Relaxed structures from a DFT study of the reaction Si-O + HCl → Si-Cl + H-O of one molecule with one Si-O bond in amorphous SiOCN with 11% H (modelled as Si40O40N18C10H14)

They can include metastable forms, forms that only their symmetry keeps from distorting, and reference structures, such as a clean host or a free molecule. Many lattices were held, and may come from another functional. Learned potentials proposed many of the starting structures, and made any amorphous part.

A cell of the film with the gas or its products, at a minimum along the reaction's path (10 C, 1 Cl, 15 H, 18 N, 40 O and 40 Si atoms), relaxed in r2SCAN+rVV10:
124
Lattice="11.6475 0.0188 0.1176 0.0186 11.5256 -0.0268 0.1177 -0.0266 11.4698" pbc="T T T"
O 2.358 11.384 0.005
H 6.272 3.139 0.303
O 0.145 4.175 0.312
Si 7.458 5.092 0.371
N 4.095 5.832 0.362
Si 5.252 7.122 0.584
C 9.323 5.157 0.707
O 11.61 6.966 0.712
Si 8.064 7.85 0.729
O 7.452 9.34 0.685
O 0.07 0.81 0.883
Si 10.343 3.609 0.919
Si 8.108 10.827 0.922
N 6.865 6.609 0.98
H 3.717 8.922 0.998
N 6.625 3.716 1.076
Si 11.225 10.823 1.261
C 4.435 8.405 1.641
Si 3.417 5.171 1.814
O 1.806 5.311 1.784
N 9.628 10.525 1.813
H 5.151 9.171 1.95
O 7.188 0.081 2.044
Si 0.724 6.534 2.018
O 4.035 3.69 2.086
N 9.06 7.708 2.102
O 0.683 10.282 2.172
Si 5.615 3.382 2.443
Si 9.403 6.043 2.356
H 11.328 2.258 2.721
C 10.584 3.063 2.74
N 1.694 7.807 2.796
Si 9.513 9.159 2.888
O 5.691 1.868 3.018
Si 3.453 7.71 3.036
H 9.655 2.606 3.115
O 3.86 6.118 3.054
O 8.305 5.213 3.233
C 10.974 6.04 3.247
Si 6.393 0.435 3.417
Si 0.839 9.207 3.353
O 5.341 10.725 3.647
O 5.951 4.421 3.682
N 10.874 8.822 3.883
O 8.261 9.368 3.91
Si 11.081 4.381 4.026
Si 7.065 5.454 4.232
O 6.693 7.046 4.245
H 1.77 3.887 4.472
N 3.89 8.387 4.543
Si 10.665 7.279 4.621
O 1.571 9.998 4.554
H 8.474 0.414 4.71
H 4.7 3.959 4.819
N 0.915 4.335 4.789
Si 7.709 8.189 4.901
Si 4.934 9.743 4.896
C 7.426 0.609 4.984
H 7.383 1.656 5.322
O 10.033 4.507 5.306
N 9.103 7.162 5.407
Cl 3.916 3.169 5.489
O 0.161 6.932 5.591
O 7.502 5.043 5.76
O 2.623 6.184 5.804
Si 1.107 5.631 5.9
C 6.562 9.279 5.908
Si 3.346 7.604 6.026
Si 2.23 10.223 5.998
N 3.916 10.623 5.986
Si 9.042 5.503 6.127
Si 7.065 11.082 6.473
O 4.729 7.256 6.767
O 1.384 11.418 6.76
N 2.332 8.713 6.905
O 5.774 0.249 7.329
Si 5.942 8.213 7.268
O 0.687 5.254 7.416
H 3.678 1.967 7.527
Si 4.542 10.763 7.597
O 8.193 11.108 7.636
N 9.546 5.284 7.756
H 2.33 3.058 7.891
O 6.863 7.095 8.07
Si 1.803 0.596 8.237
C 2.843 2.144 8.214
N 5.307 9.367 8.332
H 8.942 5.769 8.425
Si 11.083 5.017 8.529
Si 2.309 9.148 8.569
C 3.093 10.875 8.747
O 9.528 1.473 8.86
O 0.755 9.269 8.977
O 4.694 5.769 9.06
Si 8.871 11.498 9.053
O 9.99 10.328 9.168
N 11.574 3.522 9.309
Si 6.199 6.366 9.387
C 0.434 0.618 9.558
H 7.337 4.343 9.555
O 3.193 8.243 9.614
Si 10.771 2.049 9.737
O 11.07 6.073 9.781
Si 4.749 8.805 9.828
Si 11.469 10.409 9.784
Si 3.508 2.352 9.941
O 2.23 4.981 10.065
N 7.198 5.177 10.127
O 4.44 3.607 10.278
Si 3.853 5.125 10.293
O 4.458 1.113 10.416
Si 3.713 11.21 10.437
Si 1.131 3.835 10.462
N 5.765 7.639 10.46
H 6.921 11.296 10.575
C 7.944 0.114 10.736
H 7.867 1.192 10.925
N 2.068 2.457 10.927
O 4.743 10.062 10.874
O 9.255 7.564 10.967
Si 1.303 0.946 11.171
Si 10.451 6.439 11.23
O 10.118 2.404 11.251
O 11.444 9.986 11.342

A cell of the film with the gas or its products, at a minimum along the reaction's path (10 C, 1 Cl, 15 H, 18 N, 40 O and 40 Si atoms), relaxed in r2SCAN+rVV10:
124
Lattice="11.6475 0.0188 0.1176 0.0186 11.5256 -0.0268 0.1177 -0.0266 11.4698" pbc="T T T"
O 2.343 11.368 -0.001
H 6.42 2.946 0.141
O 0.123 4.13 0.343
Si 7.434 5.034 0.324
N 4.037 5.817 0.327
Si 5.22 7.086 0.564
C 9.268 5.088 0.807
O 11.56 6.969 0.793
Si 8.019 7.772 0.801
O 7.409 9.27 0.76
O 0.051 0.757 0.886
N 6.6 3.596 0.909
Si 8.084 10.757 0.944
Si 10.329 3.559 0.978
N 6.812 6.529 0.969
H 3.688 8.873 1.009
Si 11.194 10.766 1.255
C 4.407 8.348 1.648
Si 3.326 5.12 1.727
O 1.735 5.276 1.799
N 9.603 10.439 1.83
O 7.175 0.078 2.036
O 3.959 3.635 1.98
H 5.122 9.113 1.964
Si 0.656 6.5 2.078
O 0.673 10.201 2.133
Si 5.563 3.332 2.243
N 8.972 7.604 2.198
Si 9.264 5.921 2.518
H 11.352 2.205 2.781
C 10.617 3.018 2.806
N 1.675 7.748 2.839
Si 9.476 9.08 2.923
O 5.707 1.919 3.019
O 3.812 6.032 3.021
Si 3.427 7.667 3.051
H 9.69 2.572 3.202
O 5.903 4.715 3.161
H 5.041 5.265 3.298
C 10.924 5.984 3.304
Si 6.387 0.446 3.412
Si 0.824 9.173 3.354
O 8.229 5.11 3.491
O 5.329 10.74 3.647
N 10.866 8.78 3.888
O 8.238 9.299 3.958
Si 11.139 4.345 4.093
H 1.887 4.049 4.396
O 6.664 6.928 4.48
N 3.901 8.35 4.539
O 1.57 9.994 4.527
Si 6.895 5.279 4.551
H 8.468 0.414 4.693
Si 10.67 7.252 4.664
N 1.006 4.321 4.822
Si 4.938 9.73 4.891
C 7.424 0.622 4.971
Si 7.706 8.117 4.974
H 7.391 1.668 5.312
O 10.197 4.492 5.445
N 9.139 7.154 5.478
Cl 5.146 4.41 5.641
O 0.181 6.921 5.623
O 2.629 6.19 5.837
C 6.552 9.292 5.915
O 7.687 4.934 5.956
Si 1.123 5.623 5.952
Si 3.334 7.615 6.045
Si 2.212 10.224 5.981
N 3.904 10.603 5.974
Si 9.164 5.499 6.208
Si 7.048 11.096 6.459
O 1.365 11.421 6.735
O 4.688 7.334 6.842
N 2.293 8.724 6.889
O 5.746 0.279 7.288
Si 5.934 8.26 7.29
H 3.601 2.06 7.408
O 0.725 5.258 7.48
Si 4.532 10.782 7.587
O 8.159 11.126 7.636
N 9.626 5.353 7.843
H 2.236 3.079 7.896
O 6.857 7.132 8.07
Si 1.779 0.605 8.211
C 2.802 2.175 8.155
N 5.325 9.422 8.363
H 9.003 5.844 8.487
Si 11.121 5.032 8.607
Si 2.295 9.158 8.551
C 3.073 10.888 8.729
O 9.491 1.463 8.899
O 4.68 5.777 9.044
O 0.747 9.262 8.976
O 9.981 10.313 9.116
Si 8.851 11.476 9.054
N 11.56 3.501 9.339
Si 6.191 6.371 9.364
H 7.382 4.383 9.47
C 0.413 0.607 9.551
O 3.189 8.254 9.587
Si 10.745 2.035 9.762
Si 4.74 8.815 9.83
Si 11.446 10.398 9.763
Si 3.483 2.345 9.891
O 11.089 6.029 9.909
O 2.195 4.96 10.071
N 7.214 5.186 10.078
O 4.412 3.601 10.227
Si 3.823 5.114 10.246
O 4.437 1.112 10.383
Si 3.693 11.208 10.425
Si 1.107 3.807 10.487
N 5.741 7.631 10.457
H 6.912 11.21 10.575
C 7.933 0.032 10.747
N 2.057 2.43 10.911
O 4.709 10.058 10.894
H 7.847 1.107 10.954
O 9.224 7.513 11.049
Si 1.28 0.919 11.168
O 10.104 2.37 11.288
Si 10.414 6.392 11.337
O 11.38 9.965 11.317

A cell of the film after the reaction (10 C, 1 Cl, 15 H, 18 N, 40 O and 40 Si atoms), relaxed in r2SCAN+rVV10:
124
Lattice="11.8071 -0.0246 -0.1788 -0.0242 11.4162 0.0065 -0.1796 0.0069 11.4107" pbc="T T T"
O 5.873 7.766 -0.085
Si 10.059 10.177 -0.11
C 2.026 3.477 0.145
Si 7.599 4.805 0.16
Si 8.96 7.622 0.235
C 3.305 6.594 0.362
H 3.799 10.631 0.506
Si 10.674 4.258 0.601
N 1.543 9.325 0.569
C 4.267 9.653 0.608
O 4.133 1.391 0.669
N 6.1 5.153 0.964
Si 2.953 8.454 1.108
Si 1.329 2.091 1.202
C 8.919 4.241 1.22
Si 2.675 5.063 1.316
H 5.118 9.724 1.297
Si 0.737 10.636 1.341
N 10.893 9.992 1.392
H 8.834 3.198 1.552
N 9.158 7.73 1.931
O 3.953 4.281 1.956
H 8.873 4.884 2.104
O 0 1.852 2.158
Si 4.075 1.629 2.275
Si 5.519 4.127 2.259
O 2.498 2.12 2.387
Si 10.528 8.666 2.438
O 5.461 2.472 2.51
H 8.335 7.869 2.514
Cl 11.359 4.525 2.554
O 0.028 7.735 2.699
O 2.685 8.269 2.699
O 1.423 10.998 2.784
C 2.116 5.672 3.033
H 0.082 2.08 3.092
O 3.952 0.407 3.349
Si 1.473 7.353 3.314
H 3.143 5.844 3.406
H 8.336 1.814 3.581
N 6.309 4.476 3.711
H 1.732 4.868 3.656
H 6.566 5.44 3.914
O 10.114 9.193 3.928
Si 2.454 0.09 4.006
H 9.216 3.29 3.963
C 8.55 2.527 4.392
H 1.746 2.392 4.533
O 10.274 0.328 4.791
Si 6.99 3.41 4.911
O 1.387 7.774 4.883
O 2.62 10.182 4.948
C 1.697 1.454 5.102
H 0.63 1.195 5.159
Si 10.455 10.175 5.157
Si 9.49 1.518 5.623
O 5.947 2.374 5.635
H 8.793 7.662 5.677
Si 1.573 9.183 5.655
O 0.163 9.959 5.797
O 7.453 4.491 6.003
N 8.019 7.173 6.12
H 0.74 6.458 6.227
O 9.444 9.811 6.378
O 8.432 0.77 6.612
O 10.611 2.259 6.564
O 9.911 5.134 6.568
Si 8.357 5.583 6.718
Si 2.242 1.963 6.846
N 0.72 5.734 6.94
N 6.77 9.842 6.891
O 3.804 1.568 6.951
Si 5.343 2.009 7.1
O 2.3 3.586 7.059
O 5.519 7.425 7.082
Si 6.982 8.135 7.104
O 2.055 8.741 7.109
Si 8.281 10.668 7.143
O 3.504 5.927 7.273
Si 2.148 5.1 7.614
Si 11.146 5.245 7.621
O 4.034 10.33 7.733
O 6.001 0.726 7.847
Si 11.429 2.209 7.979
Si 5.604 10.578 8.014
N 1.117 1.364 8.086
O 5.619 3.282 8.056
Si 4.54 6.773 8.215
O 7.924 5.447 8.268
Si 2.853 9.386 8.344
N -0.135 3.846 8.719
O 10.605 6.334 8.727
N 7.546 7.996 8.749
O 8.46 10.579 8.76
O 10.591 1.389 9.101
C 3.652 8.035 9.281
N 1.76 10.269 9.347
N 2.034 5.298 9.351
Si 7.27 6.447 9.363
Si 5.684 4.001 9.489
C 5.48 5.818 9.509
Si 1.611 0.546 9.601
Si 7.604 9.471 9.622
N 5.934 9.976 9.617
O 3.021 1.354 9.783
N 0.851 7.634 10.012
Si 2.391 6.85 10.071
O 11.031 9.856 10.139
Si 0.852 4.3 10.162
Si 11.254 6.687 10.172
O 7.08 3.768 10.34
O 4.497 3.409 10.422
Si 0.756 9.294 10.38
Si 4.848 8.95 10.505
Si 10.752 1.315 10.716
Si 3.363 2.428 10.947
N 7.977 6.315 10.915
N 11.543 5.208 10.984
N 8.444 9.242 11.083
O 9.546 0.355 11.203
O 10.592 2.837 11.248
O 10.34 7.504 11.194
Si 4.993 6.266 11.325
C 0.667 0.714 11.388

A cell of the film after the gas was taken out (10 C, 14 H, 18 N, 40 O and 40 Si atoms), relaxed in r2SCAN+rVV10:
122
Lattice="11.8071 -0.0246 -0.1788 -0.0242 11.4162 0.0065 -0.1796 0.0069 11.4107" pbc="T T T"
Si 5.221 6.229 -0.075
Si 10.055 10.154 -0.139
C 0.747 0.82 0.011
C 2.256 3.506 0.01
Si 7.717 4.791 0.306
C 3.334 6.601 0.315
Si 9.025 7.581 0.252
Si 10.788 3.954 0.427
H 3.848 10.615 0.516
N 1.552 9.372 0.605
C 4.291 9.626 0.609
O 4.034 1.314 0.728
N 6.119 5.121 1.02
Si 1.289 2.357 1.065
Si 2.967 8.438 1.093
C 9.198 4.346 1.34
Si 2.651 5.132 1.287
H 5.147 9.673 1.295
Si 0.701 10.693 1.335
N 10.858 10.044 1.379
O 11.763 3.102 1.465
H 9.055 3.399 1.878
N 9.191 7.721 1.945
H 9.311 5.137 2.095
Si 3.879 1.684 2.294
O 3.871 4.786 2.34
H 0.335 5.421 2.349
O 2.321 2.239 2.359
Si 5.409 4.276 2.381
O 5.159 2.648 2.524
H 8.346 7.863 2.495
Si 10.476 8.757 2.465
C 1.379 5.553 2.63
O 2.72 8.11 2.665
O 1.285 11.119 2.802
O 0.033 7.959 2.862
Si 1.446 7.288 3.268
O 3.813 0.465 3.355
H 1.588 4.821 3.421
H 8.414 1.824 3.573
N 6.382 4.468 3.754
O 9.914 9.277 3.902
Si 2.356 0.075 4.037
H 9.295 3.283 4.018
H 6.693 5.415 3.966
C 8.62 2.511 4.408
H 1.677 2.332 4.541
O 10.36 0.294 4.843
Si 7.061 3.393 4.938
O 1.569 7.584 4.872
O 2.568 10.103 4.862
C 1.698 1.424 5.158
Si 10.443 10.125 5.162
H 0.64 1.169 5.297
Si 9.557 1.491 5.633
O 6.033 2.339 5.65
Si 1.602 9.042 5.6
H 8.867 7.609 5.703
O 0.137 9.714 5.667
O 7.513 4.453 6.051
H 0.746 6.359 6.126
N 8.097 7.128 6.159
O 9.496 9.782 6.433
O 10.693 2.269 6.515
O 8.5 0.746 6.631
O 9.966 5.08 6.585
Si 2.342 1.962 6.841
Si 8.421 5.541 6.766
N 0.765 5.699 6.896
N 6.821 9.797 6.904
O 3.903 1.587 6.978
O 2.393 3.586 7.022
Si 5.454 1.988 7.128
O 5.597 7.373 7.093
Si 7.05 8.091 7.127
O 2.07 8.736 7.093
O 3.581 5.926 7.215
Si 8.322 10.647 7.17
Si 2.221 5.108 7.54
Si 11.219 5.189 7.612
O 4.064 10.317 7.722
O 6.073 0.674 7.85
Si 11.518 2.159 7.918
Si 5.642 10.535 8.013
N 1.224 1.35 8.067
O 5.817 3.23 8.101
Si 4.604 6.724 8.212
O 8.001 5.404 8.322
Si 2.877 9.373 8.33
N -0.025 3.783 8.683
O 10.69 6.267 8.733
N 7.584 7.942 8.779
O 8.483 10.536 8.783
O 10.672 1.195 8.916
N 2.104 5.332 9.265
C 3.699 8.016 9.25
Si 7.317 6.394 9.411
N 1.774 10.242 9.361
C 5.528 5.745 9.533
Si 1.641 0.534 9.591
Si 5.847 3.928 9.553
Si 7.627 9.421 9.633
N 5.963 9.94 9.62
O 3.092 1.253 9.792
Si 2.441 6.853 10.035
Si 1.002 4.283 10.08
N 0.887 7.604 10.06
Si 11.316 6.593 10.195
O 11.056 9.823 10.151
Si 0.776 9.267 10.405
Si 10.645 1.279 10.539
O 4.733 3.187 10.456
O 7.222 3.767 10.465
Si 4.871 8.92 10.501
O 10.172 2.801 10.796
Si 3.472 2.35 10.919
N 8.004 6.287 10.976
O 9.485 0.3 11.084
N -0.169 5.104 11.127
N 8.479 9.179 11.083
O 10.405 7.409 11.225
O 5.725 7.748 11.315
